First-principles data

monoclinic Sn2In3PdAg2Cu4 (Pm, No. 6), uniaxial strain ε = +1% along [001] / PET-MAD-S 1.6 (machine-learned potential) / energy relative to the unstrained cell: 0.340 meV/atom / uniaxial stress, positive in tension: 0.606 GPa
rhombohedral ordered Hg0.8Zn0.2Se0.2Te0.8 (R3m, No. 160), uniaxial strain ε = +0.5% along [0001] / r²SCAN / energy relative to the unstrained cell: 0.099 meV/atom / uniaxial stress, positive in tension: 0.275 GPa
rhombohedral Cd2Ga2O5 (cadmium gallium oxide) (R3m, No. 160), +5.4% shear deformation between [0001] and [11-20] / BEEF-vdW / energy relative to the unstrained cell: 2.640 meV/atom / shear stress: 1.174 GPa
Pb2LiCuS2F2 (P-4m2), -3.6% biaxial strain in the (001) plane / CHGNet 0.3.0+D3(BJ) (machine-learned potential) / energy relative to the unstrained cell: 7.693 meV/atom / mean in-plane stress, positive in tension: -2.000 GPa
orthorhombic Ti-Al compound Ti5Al (Cmmm, No. 65), -0.8% biaxial strain parallel to (001) / PET-MAD-S 1.6 (machine-learned potential) / energy relative to the unstrained cell: 0.930 meV/atom / mean in-plane stress, positive in tension: -1.046 GPa
wurtzite boron phosphide, +4.5% shear deformation between [1-100] and [11-20] / PET-OMat-S (machine-learned potential) / energy relative to the unstrained cell: 11.76 meV/atom / shear stress: 7.109 GPa
trigonal Sn3Br4I2 (P-3m1, No. 164), +1% biaxial strain parallel to (0001) / rev-vdW-DF2 / energy relative to the unstrained cell: 0.558 meV/atom / mean in-plane stress, positive in tension: 0.267 GPa
rhombohedral Hg4Mg3Se2Te5 (R3m, No. 160), uniaxial strain ε = +1.6% along [0001] / BEEF-vdW / energy relative to the unstrained cell: 1.234 meV/atom / uniaxial stress, positive in tension: 0.724 GPa
L12 Pt3Ti, -3% uniaxial deformation along [110], cell otherwise fixed / r²SCAN / energy relative to the unstrained cell: 20.82 meV/atom / uniaxial stress, positive in tension: -15.44 GPa
TaNbAu8Ag2 (P4/mmm), +1.5% uniaxial strain along [001], other dimensions held / GGA-PBEsol (remark: doubtful) / energy relative to the unstrained cell: 2.150 meV/atom
monoclinic scandium tantalate (ScTaO4) (P2_1, No. 4), +1.5% shear deformation between [100] and [010] / CHGNet 0.3.0 (machine-learned potential) / energy relative to the unstrained cell: 0.743 meV/atom / shear stress: 1.431 GPa
tetragonal Cr-Fe-Co compound Cr3FeCo4 (I4/mmm, No. 139), -3% biaxial strain parallel to (001) / PET-OMat-S (machine-learned potential) / energy relative to the unstrained cell: 15.22 meV/atom / mean in-plane stress, positive in tension: -8.758 GPa
rhombohedral ordered In0.75Ga0.25Te0.25Se0.75 (R3m, No. 160), uniaxial strain ε = -2.4% along [11-20] / rev-vdW-DF2 / energy relative to the unstrained cell: 2.990 meV/atom / uniaxial stress, positive in tension: -1.310 GPa
orthorhombic SnZnSCl2 (Cmcm, No. 63), +1.6% uniaxial deformation along [001], cell otherwise fixed / r2SCAN+rVV10 / energy relative to the unstrained cell: 0.767 meV/atom / uniaxial stress, positive in tension: 0.870 GPa
orthorhombic Cs3AuGe4 (cesium gold germanide) (Pmmn, No. 59), -1.2% biaxial strain parallel to (001) / MACE-MPA-0+D3(BJ) (machine-learned potential) / energy relative to the unstrained cell: 1.242 meV/atom / mean in-plane stress, positive in tension: -0.472 GPa
monoclinic ordered Zr0.5Ti0.5Ge0.5Si1.5 (C2, No. 5), uniaxial strain ε = +1.2% along [001] / PET-MAD-S 1.6 (machine-learned potential) / energy relative to the unstrained cell: 1.689 meV/atom / uniaxial stress, positive in tension: 2.842 GPa
Mn3Sn2 (Pnma), -1.5% biaxial strain in the (001) plane / HSE12 (remark: doubtful) / energy relative to the unstrained cell: 4.035 meV/atom / mean in-plane stress, positive in tension: -2.010 GPa
orthorhombic LaLu2TaO7 (lanthanum lutetium tantalum oxide) (Cmcm, No. 63), +0.75% biaxial strain parallel to (001) / SevenNet-0+D3(BJ) (machine-learned potential) / energy relative to the unstrained cell: 1.326 meV/atom / mean in-plane stress, positive in tension: 2.121 GPa
monoclinic Fe-Co-Pd compound Fe3Co4Pd (Pm, No. 6), -1.5% biaxial strain parallel to (001) / EAM (force field) / energy relative to the unstrained cell: 2.025 meV/atom / mean in-plane stress, positive in tension: -1.779 GPa
Th3P4-type hafnium(IV) nitride, -1.5% biaxial strain parallel to (110) / PET-MAD-S 1.6 (machine-learned potential) / energy relative to the unstrained cell: 5.349 meV/atom / mean in-plane stress, positive in tension: -5.165 GPa
BeCdHgSe3 (P3m1), -1% biaxial strain in the (0001) plane / PET-OMat-S (machine-learned potential) / energy relative to the unstrained cell: 1.262 meV/atom / mean in-plane stress, positive in tension: -0.789 GPa
triclinic Zn2HgTe3 (zinc mercury telluride) (P1, No. 1), uniaxial strain ε = +2.4% along [001] / r²SCAN / energy relative to the unstrained cell: 2.824 meV/atom / uniaxial stress, positive in tension: 1.343 GPa
anatase titanium dioxide (I4_1/amd, No. 141), -2% biaxial strain parallel to (001) / GFN1-xTB (tight binding) / energy relative to the unstrained cell: 5.622 meV/atom / mean in-plane stress, positive in tension: -4.383 GPa
tetragonal copper thiochromite (CuCr2S4) (I4_1/amd, No. 141), +2% biaxial (001) strain at constant perpendicular cell length / SevenNet-0 (machine-learned potential) / energy relative to the unstrained cell: 8.998 meV/atom / mean in-plane stress, positive in tension: 4.054 GPa
Pb3Mg2Se5 (R-3m), +1% biaxial strain in the (11-20) plane / GGA-PBEsol / energy relative to the unstrained cell: 1.476 meV/atom / mean in-plane stress, positive in tension: 0.966 GPa
monoclinic K2AuCuSe2 (potassium gold copper selenide) (C2/m, No. 12), -0.75% biaxial strain parallel to (010) / r²SCAN / energy relative to the unstrained cell: 0.740 meV/atom / mean in-plane stress, positive in tension: -0.459 GPa
Hf2In2C (R-3m), +3% biaxial strain in the (0001) plane, other dimensions held / PET-OMat-S (machine-learned potential) / energy relative to the unstrained cell: 25.68 meV/atom / mean in-plane stress, positive in tension: 6.534 GPa
tetragonal Hf-Mn-Cu compound Hf5Mn4Cu (P4/mmm, No. 123), uniaxial strain ε = -2.4% along [110] / MACE-MPA-0 (machine-learned potential) / energy relative to the unstrained cell: 5.120 meV/atom / uniaxial stress, positive in tension: -4.196 GPa
orthorhombic HfRuGe (hafnium ruthenium germanide) (Pnma, No. 62), +1% biaxial strain parallel to (100) / SevenNet-l3i5 (machine-learned potential) / energy relative to the unstrained cell: 1.761 meV/atom / mean in-plane stress, positive in tension: 1.695 GPa
triclinic CH3F2NOS (P-1, No. 2), +2% biaxial (100) strain at constant perpendicular cell length / r2SCAN+D3(BJ) / energy relative to the unstrained cell: 0.573 meV/atom / mean in-plane stress, positive in tension: 0.380 GPa
tetragonal ordered MgSn0.5Si0.5N2 (I-4, No. 82), -4.5% biaxial strain parallel to (001) / LDA / energy relative to the unstrained cell: 27.60 meV/atom / mean in-plane stress, positive in tension: -8.751 GPa
rhombohedral Mg7S2Se2Te3 (R3m, No. 160), -2.25% biaxial (11-20) strain at constant perpendicular cell length / GGA-PBEsol / energy relative to the unstrained cell: 9.275 meV/atom / mean in-plane stress, positive in tension: -2.424 GPa